Calculated properties

OFR2 predicts that PdAuSn2 (space group P-3m1) (at 2 GPa) has a volume of 21 Å³/atom.

r²SCAN predicts that Sc6O6SeS2 (space group P-31m) has a calculated band gap of 2.1 eV.

MACE-MPA-0 (machine-learned potential) predicts that LaCrSi (space group P4/nmm) has a volume of 21 Å³/atom.

HSE gives PbC2O4 (space group C2/c) (fixed SnC2O4 cell) a calculated band gap of 4.3 eV.

DD-RSH-CAM gives B6NP5 (space group Pmm2) (under biaxial strain of -1.5% in the (001) plane) a calculated min. direct gap of 1.724 eV and a median optical excitation energy of 7.287 eV.

HSE06+D3 gives C4H12I6O4Ta2 (space group P-1) a calculated min. direct gap of 2.436 eV.

HSE predicts that LiNbRhGa (space group F-43m) has a crystallographic density Dx of 8.061 g/cc, an average nearest-neighbor distance of 2.632 Å, a unit-cell edge length a of 6.078 Å and an average distance from the Ga site to its 8 nearest neighbors of 2.632 Å.

GGA-PBEsol predicts that PuAl3 (space group Pm-3m) (remark: not the ground state; doubtful) has an electronic DOS in a window of about ±0.2 eV centered on the Fermi energy of 1.948 states/eV per atom, a spin polarisation in the vicinity of the Fermi level of 73.82 % and a largest on-site spin moment of 4.978 μ_B.

GGA-PBEsol predicts that BaAg2SnTeS2Se (space group P1) has a formation energy of -0.7 eV per atom.

r²SCAN predicts that NbZr2Ru4Ge2Si2 (space group Immm) has an electronic DOS in a window of about ±0.4 eV centered on the Fermi energy of 0.517 states/eV per atom.

LC-ωPBE predicts that C40 CrSi2 (under biaxial strain of -0.75% in the (0001) plane) has a calculated min. direct gap of 6.175 eV. When unstrained CrSi2 (P6222) is measured, the smallest direct gap is 0.67 eV (optical absorption).

HSE predicts that BaOsF6 (space group R-3m) (at 5 GPa) (remark: doubtful: the result may have an error that comes from the set-up or the analysis) has a largest on-site spin moment of 1.231 μ_B.